Simulation summary

r²SCAN+rVV10 gives Sn$_{2}$PbTe$_{3}$ in P$\bar{3}$m1, no. 164 a Wulff shape elongation of 1, a flatness of the equilibrium crystal habit of 1, a Wulff area ratio A$_{hkl}$/A$_{total}$ for the dominant form of 29 %, a weighted surface energy γ̄ (Wulff shape) of 0.37 J m⁻², a formation energy at a particle size of 5 nm of -0.255 eV per atom and a degree of sphericity of the equilibrium crystal habit of 0.96.